Calculated properties

At the HISS level, an S vacancy in the near-interface region of amorphous HfO2 on a single WS2 layer (depth 1.5 Å in the WS2 monolayer from interface 1, 3 W neighbours) (remark: one site in one model; the same calculation in HSE06 missed its lab check) shows a defect level (0/-1) above the valence band edge of monolayer WS2 of 1.48 eV.